Calculated properties

crystal	space group	case	method	remark	result
rhombohedral C1 Si8 Sn5	R3m	-	SevenNet-0 (machine-learned potential)	doubtful: it relaxed to a cell whose proportions differ from the given one's by over 8%	C44 16.35 GPa; Poisson's ratio (Hill) 0.365; empirically estimated Vickers hardness 2.530 GPa; polycrystalline longitudinal sound velocity 4.319 km/s; shear sound speed (polycrystalline) 1.989 km/s; θ_D^el 233.7 K
rhombohedral In1 Sr1	R-3m	started as R-3m	PET-OMAD-S (machine-learned potential)	-	C44 27.78 GPa; Poisson's ratio (Hill) 0.200; polycrystalline longitudinal sound velocity 3.332 km/s; shear sound speed (polycrystalline) 2.041 km/s; θ_D^el 204.8 K
cubic Al1 Co4 W1	F-43m	-	PBEsol	-	C44 126.9 GPa; Poisson's ratio (Hill) 0.313; polycrystalline longitudinal sound velocity 6.127 km/s; shear sound speed (polycrystalline) 3.194 km/s; θ_D^el 471.8 K
tetragonal As2 Er1 Pd1	P4/nmm	-	PET-OMat-S (machine-learned potential)	not the ground state	C44 50.61 GPa; Poisson's ratio (Hill) 0.307; polycrystalline longitudinal sound velocity 4.016 km/s; shear sound speed (polycrystalline) 2.120 km/s; θ_D^el 262.6 K
hexagonal Co1 In1 S7 Y3	P63	-	SevenNet-0 (machine-learned potential)	-	C44 20.47 GPa; Poisson's ratio (Hill) 0.322; polycrystalline longitudinal sound velocity 4.390 km/s; shear sound speed (polycrystalline) 2.251 km/s; θ_D^el 271.2 K
Ca2ScAg4Ge3	P-4m2	on the lattice of Ca2ScPd4Ge3	MACE-MPA-0 (machine-learned potential)	-	C44 14.20 GPa; Poisson's ratio (Hill) 0.404; polycrystalline longitudinal sound velocity 4.358 km/s; shear sound speed (polycrystalline) 1.752 km/s; θ_D^el 218.7 K
trigonal Eu2 Ge1 N2 O2	P-3m1	-	SevenNet-0 (machine-learned potential)	-	C44 1.17 GPa; Poisson's ratio (Hill) 0.427
tetragonal Cr1 Mo2 N1 Ni1	P4/mmm	-	MACE-MPA-0 (machine-learned potential)	-	C44 69.74 GPa; Poisson's ratio (Hill) 0.362; polycrystalline longitudinal sound velocity 6.539 km/s; shear sound speed (polycrystalline) 3.038 km/s; θ_D^el 439.0 K
rhombohedral Nb2 V3	R-3m	-	SevenNet-l3i5 (machine-learned potential)	-	C44 24.41 GPa; Poisson's ratio (Hill) 0.447; polycrystalline longitudinal sound velocity 5.165 km/s; shear sound speed (polycrystalline) 1.599 km/s; θ_D^el 218.3 K
CdHgTe2	P4/mmm	-	MACE-MPA-0 (machine-learned potential)	-	C44 13.60 GPa; Poisson's ratio (Hill) 0.334; polycrystalline longitudinal sound velocity 2.817 km/s; shear sound speed (polycrystalline) 1.408 km/s; θ_D^el 152.3 K
hexagonal P1 Sn1 Zr2	P63/mmc	-	PET-OMat-S (machine-learned potential)	-	C44 82.61 GPa; Poisson's ratio (Hill) 0.323; polycrystalline longitudinal sound velocity 4.949 km/s; shear sound speed (polycrystalline) 2.529 km/s; θ_D^el 304.5 K
tetragonal Al1 Bi2 In4 P3	I-4m2	-	r2SCAN	-	C44 33.99 GPa; Poisson's ratio (Hill) 0.288; polycrystalline longitudinal sound velocity 3.966 km/s; shear sound speed (polycrystalline) 2.164 km/s; θ_D^el 233.3 K